First-principles data

According to r²SCAN on HSE06 geometries, the Y_La-v_O complex in hexagonal La2O3 (charge +1, spin 1/2, on the O site with 6 La at a mean 2.73 Å, about Cs symmetry, nucleus: La with 7 O at 2.35 to 2.78 Å, 6.14 Å from the atom with the most spin, mean of 2 alike) (remark: the isotropic part lacks core polarization) has a ¹³⁹La isotropic hyperfine coupling constant of 12.0 MHz and a lanthanum-139 axial hyperfine parameter b (with A∥ = a + 2b) of 0.20 MHz. At the PBEsol on HSE06 geometries level, La on Zr's site in ZrSiO4 (space group I41/amd) (charge 0, spin 1/2, about C1 symmetry, nucleus: La with 8 O at 2.32 to 2.48 Å, part of the defect, 4.87 Å from the atom with the most spin) (remark: the defect's images may have set the spin's place; the isotropic part lacks core polarization) shows a ¹³⁹La isotropic hyperfine coupling constant of 5.14 MHz and a lanthanum-139 axial hyperfine parameter b (with A∥ = a + 2b) of 14.6 MHz. According to DD-PBE0 on HSE06 geometries, the In_Hf-La_Hf complex in monoclinic HfO2 (charge -1, spin 1/2, about C1 symmetry, nucleus: La with 7 O at 2.24 to 2.48 Å, part of the defect, 4.42 Å from the atom with the most spin) (remark: this charge is never the stable one; the isotropic part lacks core polarization) has a ¹³⁹La isotropic hyperfine coupling constant of 139 MHz and a lanthanum-139 axial hyperfine parameter b (with A∥ = a + 2b) of 36.7 MHz.